{"compound": "Ga-Zn-O in the amorphous phase (Ga:Zn at. ratio 1:1)", "system": "O atom (bonded to 1 Ga and 2 Zn; 2.52 Å from the defect) at interstitial H (charge -1; as H on metal; nearest metals Ga at 1.6 Å, Zn at 2.2 Å, Ga at 2.5 Å, Zn at 2.9 Å and Zn at 3.0 Å)", "method": "HSE06 on r²SCAN geometries", "remark": "such values missed their lab check; a learned potential made the glass; usually not the lowest form at this charge", "C_Q (e²qQ/h) of ¹⁷O [MHz]": -3.76}
{"compound": "diamond cubic Si", "space_group": "Fd-3m", "system": "Te on Si's site, neutral, 1e20 defects/cm³", "method": "HSE06 (partly with r²SCAN force constants) + T-matrix and Boltzmann transport", "remark": "the same calculation in r2SCAN missed its lab check; rough, as its electronic state depends on the k-points; the force constants are rough", "200 K lattice thermal conductivity [W/m·K]": 80.5, "400 K lattice thermal conductivity [W/m·K]": 49.0, "600 K lattice thermal conductivity [W/m·K]": 36.3}